We ran DFT-PBEsol on BaRaCaSO$_{6}$ (F$\bar{4}$3m) and found that its polycrystalline Poisson's ratio ν (Hill average) is 0.264, its polycrystalline longitudinal sound velocity is 5.761 km s⁻¹, its shear sound speed (polycrystalline) is 3.263 km s⁻¹ and its Θ$_{D}$ (elastic) is 459.2 K. We ran DFT-HSE06 on ordered Ba$_{0.5}$Sr$_{0.5}$AuP (P$\bar{3}$m1) and found that its min. optical phonon freq. at Γ (imag. as negative) is 55.56 cm-1. When LiSr$_{2}$NSe (P4/mmm) is calculated with PET-OMAD-S (machine-learned potential), the atomic volume is 21.1 Å³ per atom. When La$_{2}$AgIn$_{3}$ (P3m1) (under 6 GPa) is calculated with DFT-PBEsol, the min. optical phonon freq. at Γ (imag. as negative) is 83.23 cm-1. When La$_{2}$LuNi$_{2}$ (Cmmm) is calculated with DFT-PBEsol, the atomic volume is 23.1 Å³ per atom. We ran GLLB-SC on AlB$_{2}$N$_{3}$ (P6$_{3}$mc) (under 8 GPa) and found that its theoretical direct band gap is 7.616 eV. We ran DFT-r2SCAN on Cs2NaAlBr3F3 (Fmm2) and found that its formation energy is -2.59 eV per atom. We ran DFT-HSE06 on TiAs (P6$_{3}$/mmc) (under 5 GPa) and found that its density of states within about 0.2 eV of the Fermi energy is 0.296 states/eV per atom. When LaFeCo$_{2}$ (R$\bar{3}$m) is calculated with DFT-PBEsol, the magnetization M is 0.75 Bohr magnetons per atom. When Mg2CdZn2Te5 (I-4m2) is calculated with AM05+U, the m$_{e}$* is 0.13 m0. When BaIrGe (P4/nmm) (+3% biaxial strain in the (001) plane) is calculated with HLE17, the density of states within about 0.2 eV of the Fermi energy is 0.631 states/eV per atom. We ran DFT-r2SCAN on B20 RuGe (P213) (+2.25% biaxial strain in the (111) plane) and found that its atomic volume is 14.8 Å³ per atom.